DFT results

compound, system, functional, remark, stable charge state q at EF = EV (4H-SiC) [e], defect charge state with the Fermi level at the conduction band edge of 4H-SiC [e]
interstitial oxygen close to the interface of SiO2 with the (11-20) face of 4H-SiC, "3.5 Å into the amorphous SiO2 from interface 1, bonded to 1 O + 1 Si at charge +1, bonded to 2 Si at charge -2", hybrid DFT (HSE06), one site in one model; shallow levels aren't counted; its depth differs with its charge, 0.00, -2